Q: What does GGA-PBEsol give for As substituting for Si at the Σ3 (111)[1$\bar{1}$0] symmetric tilt boundary in fluorite NiSi$_2$ (one solute atom per 0.88 nm²) (remark: not checked against measurements)?
A: The E$_{seg}$,min (from a substitutional site in bulk NiSi$_2$, negative if bound) is -0.93 eV.